Calculated properties

| formula | space group | system | theory | result |
|---|---|---|---|---|
| Rh2MnSe4 | C2/m, monoclinic | - | SevenNet-l3i5 (machine-learned potential) | compression modulus 37 GPa |
| Zr4S2Se5Te | P3m1, trigonal | -1.5% biaxial strain in the (0001) plane, other dimensions held | HSE06+D3(BJ) | N(E) within ~0.4 eV of EF 0.152 states/eV per atom |
| C7H3F2P | P21/m, monoclinic | - | rVV10 | enthalpy of formation -0.21 eV/atom |
| Hf2SnO | Fdd2 | at 8 GPa | DFT (PBEsol) | N(E) within ~0.2 eV of EF 0.269 states/eV per atom |